[DD-PBE0 on HSE06 geometries] polar orthorhombic HfO2 [Pca2_1], C_O–N_O pair, charge 0, spin 1/2, on the O site with 4 Hf at a mean 2.18 Å and the O site with 4 Hf at a mean 2.18 Å, about C1 symmetry, nucleus: Hf with 6 O at 2.03 to 2.38 Å and 1 C at 2.57 Å, 2.57 Å from the atom with the most spin (remark: the electron may be partly the host's own): net spin on the atom (in its Voronoi cell) = 0.048 electrons
[PBEsol on HSE06 geometries] 4H-CSi [P6_3mc], Au_Si, 4H polytype, charge 0, spin 3/2, on the hexagonal site of Si, about C3v symmetry, nucleus: Au with 4 C at 2.12 to 2.13 Å, part of the defect and with the most spin: net spin on the atom (in its Voronoi cell) = 0.592 electrons